First-principles data

Within r2SCAN meta-GGA, Re impurity at the bcc-Mo Σ19(116)[1-10] STGB (one Mo atom replaced by solute per 0.61 nm² of GB, 3.1 Å from the boundary plane) (remark: this method missed its lab check) is found to have a solute segregation energy, referenced to a substitutional site in bulk Mo (negative values favour segregation) of -0.17 eV.
Ru at the Mo(110)/β-Si3N4(0001) coincidence interface (substitution at the most compressed Mo site, coverage one solute per 1.05 nm², 15 and 2 surface cells matched, relative rotation 19.5°, Si3N4 strained 3.6% and 1.5%) was studied in r2SCAN meta-GGA (remark: not checked against measurements; an idealized interface, with no sites tried inside the Si3N4), where its solute segregation energy, referenced to a substitutional site in bulk Mo (negative values favour segregation) equals 0.10 eV.
phosphorus segregated at the Mo(110)∥TiN(001) coincidence interface (preferred interstitial site, one solute in every 0.84 nm², 12:10 surface cells coincident, 26.2° twist, TiN lattice strained by -1.9% and -4.1%) was studied in r2SCAN meta-GGA (remark: not checked against measurements; an idealized interface, with no sites tried inside the TiN), where its solute segregation energy, referenced to a substitutional site in bulk Mo (negative values favour segregation) equals -2.97 eV.
Within DFT (PBEsol), F solute at the CSL-matched Mo(110)‖Ru(0001) interface (one solute atom per 1.05 nm², with Ru strained 3% and 0.9% to fit a 15:16 surface-cell match at 24.7° rotation) (remark: not checked against measurements; an idealized interface, with no sites tried inside the Ru) is found to have an E_seg at the most favorable segregation site, relative to a substitutional site in bulk Mo (negative if bound) of -1.33 eV.